| formula | system | method | remark | log10 of the W(110)/Si3N4 uptake rate ratio at 250 °C | log10 of the W(110)/Si3N4 uptake rate ratio at 400 °C | log10 of the W(110)/Si3N4 uptake rate ratio at 550 °C |
|---|---|---|---|---|---|---|
| W(110) (bare) against a-Si3N4 terminated by NH2 at 4.3 per nm² and NH at 4.3 per nm² | initial uptake of MoCl5 after the inhibitor (dimethylamino)trimethylsilane (100 Pa; a layer with a one-molecule gap in each cell wherever it stays), precursor pressure of 10 Pa | transition-state theory on optB88-vdW//r2SCAN+rVV10 (no better than guessing on published processes) | r2SCAN+rVV10 missed its lab check on sticking probabilities; first steps on ideal surfaces, not a film's selectivity; one patch of a glass that a learned potential made; the slab has a lower form; this approach missed its lab check on selectivity; uptake on Si3N4 may be too high; uptake on W(110) may be too high | 0.0 | 0.0 | 0.4 |